When tetragonal ordered Cd0.2Zn0.8O in I4/mmm, #139 (keeping the MgZn4O5 lattice) is calculated with HSE06+BSE, the n_BSE(589 nm) is 2.210.
When half-Heusler LiZnAs in F-43m (-2% uniaxial strain along [110]) is calculated with WC, the ΔE vs. the undeformed cell is 2.510 meV atom⁻¹ and the uniaxial stress (tension positive) is -2.239 GPa.
When tetragonal Cs2ZnH4 in I4/mmm, #139 is calculated with TPSS, the E_f is -0.10 eV/atom.
We ran optB88-vdW on Ti3Te2 in I4/mmm (remark: doubtful: it includes the strain energy of another functional's geometry) and found that its E_f is -0.54 eV/atom.
We ran PBEsol on Bi2O2S in P-3m1 (-2% biaxial strain in the (0001) plane) and found that its ΔE vs. the undeformed cell is 7.210 meV atom⁻¹ and its mean in-plane stress (negative in compression) is -3.173 GPa.
We ran HSE06 on tetragonal ordered ZnS0.25Se0.75 in I-42m, #121 ([001] axis strained uniaxially by -1%) and found that its calculated band-gap energy is 2.59 eV.
We ran r2SCAN on Pb2O3 in P21/c (+2% uniaxial strain along [100]) and found that its lowest q = 0 optical phonon frequency ν_opt (minus sign if imaginary) is 39.20 cm-1, its mean high-frequency relative permittivity is 6.513 and its long-wavelength refractive index n∞ averaged over polarisation directions is 2.552.
We ran r2SCAN on orthorhombic Rh2PtCuAl4 in C222, #21 and found that its electron-phonon coupling strength λ is 0.208 and its electronic MFP λe (T = 300 K) is 14.94 nm.